r2SCAN gives a neutral oxygen interstitial (O_i) in ordered TiGe0.25Si1.75 (C2) (24-atom simulation cell, with respect to the elemental phases) a defect formation energy of -1.0 eV.
HSE06 gives the tungsten oxide WO3 (P4/nmm) a calculated largest gap near EF of 1.693 eV and a calculated highest occupied to lowest unoccupied eigenvalue gap of 1.693 eV. In the lab, WO3 (P21/c) shows a band gap of 2.7 eV (n-type).
PBEsol+D3(BJ) gives ordered Mg0.5Zn0.5O (P-4m2) a cell volume per atom of 12 Å^3/atom.
PBEsol predicts that the (110) surface of aluminum iron silicide AlFe2Si (Fm-3m) (5.9 Å slab) (remark: doubtful) has a mean nearest-neighbor separation of 2.383 Å, a z_max − z_min of the slab's atomic positions of 4.423 Å and a shortest interatomic distance d_min of 2.355 Å.
PBE predicts that the tantalum titanium carbide TaTi4C5 (R-3m) (remark: doubtful: it includes the strain energy of another functional's geometry) has a ΔEf of -0.9 eV/atom.
PBEsol gives bcc Au(110) surface (11.5 Å slab) an electronic DOS in a window of about ±0.2 eV centered on the Fermi energy of 0.308 states/eV per atom.
PBEsol gives a neutral phosphorus antisite on the arsenic site (P_As) in AlGa2P2As (Cm) (supercell of 36 atoms) an average outward breathing displacement of the defect's nearest neighbours of -0.064 Å and a displacement d_max of the most displaced host atom of 0.071 Å.
r2SCAN predicts that Zn3CdSe4O12 (P-1) (remark: doubtful: it includes the strain energy of another functional's geometry) has a ΔE_mix vs. Pnma CdSeO3 and Pnma ZnSeO3 of 4.858 meV per atom.
PW91 predicts that a neutral Mn-on-Ti antisite in Ti3MnO8 (P63mc) (24-atom cell) has a net spin magnetisation per cell of 9 Bohr magnetons and a maximum local spin moment of 2.765 Bohr magnetons.
PBE predicts that a neutral hafnium vacancy defect (Vac_Hf) (site 2 of 2) in ordered Sn0.5Si0.5HfO4 (Imm2) (24-atom simulation cell, with respect to the elemental phases) (remark: doubtful: it includes the strain energy of another functional's geometry) has a defect formation energy of 15.8 eV.
PET-OMat-S (machine-learned potential) predicts that a neutral native calcium interstitial (Ca_i) in calcium gallium phosphide CaGa2P2 (P63/mmc) (30-atom simulation cell, with respect to the elemental phases) has a defect formation energy of 0.4 eV.
PBE+D3(BJ) predicts that a 2D sheet of tungsten rhenium selenide WReSe4 (Cm) (3 monolayers) has a mean nearest-neighbor separation of 2.515 Å, a z_max − z_min of the atomic positions of 16.47 Å and an avg. interlayer spacing of 6.434 Å.
PBE+D3(BJ) gives a neutral oxygen interstitial (O_i) in beta-Si3N4 (28-atom cell, N-rich growth conditions) (remark: doubtful: it includes the strain energy of another functional's geometry) a defect formation energy of 1.5 eV.
PBEsol predicts that the (010) surface of In5Sn intermetallic (C2/m) (6.8 Å slab) has a calculated bandgap energy of 0.0 eV.
PBE0@PBE gives a neutral nitrogen antisite on the aluminum site (N_Al) in ordered In0.25Ga0.25Al0.5N (P-42m) (supercell of 32 atoms) a calculated largest gap near EF of 2.171 eV.
HSE06@PBE gives ordered In0.75Al0.25P(010) surface (Cm) (8.3 Å slab) an ionization energy of 5.8 eV.
HSE06@PBE gives a 2D sheet of ordered Bi2S0.5Se2.5 (Pm) (2 monolayers) (remark: doubtful) an EA of 4.8 eV.
SevenNet-0 (machine-learned potential) gives ordered Hg0.4Zn0.6Se0.2Te0.8(010) surface (Imm2) (8.7 Å slab) a γ_surf of 0.1 J m⁻².
revPBE+D3(BJ) predicts that ordered Mg0.5Zn0.5 (Amm2) has an electronic DOS in a window of about ±0.4 eV centered on the Fermi energy of 0.292 states/eV per atom.
PBEsol predicts that gold at the magnesium position (Au_Mg) (site 3 of 3) in magnesium zinc oxide Mg5ZnO6 (C2/m) (10% Au doping) has a lattice constant a of 13.09 Å, a lattice parameter b of 3.045 Å, a cell parameter along the c axis of 6.075 Å, an average distance from the impurity site to the 6 nearest atoms of 2.279 Å and a lattice volume change on a per-atom basis of 4.404 %.
LDA predicts that Ga3BP3Sb (P3m1) has an electronic DOS in a window of about ±0.4 eV centered on the Fermi energy of 0.128 states/eV per atom.
mBJ gives Mg6S5Se (P3m1) a calculated largest gap near EF of 4.375 eV and a calculated highest occupied to lowest unoccupied eigenvalue gap of 4.375 eV.
HSE06@PBE predicts that a 2D sheet of bismuth bromide BiBr3 (C2/m) (1-layer) has a calculated bandgap energy of 3.8 eV.
PBE predicts that α-Fe(110) surface (22.0 Å slab) has an electronic DOS in a window of about ±0.2 eV centered on the Fermi energy of 1.036 states/eV per atom, a spin polarization P close to the Fermi level of 28.16 % and a maximum local spin moment of 2.549 Bohr magnetons.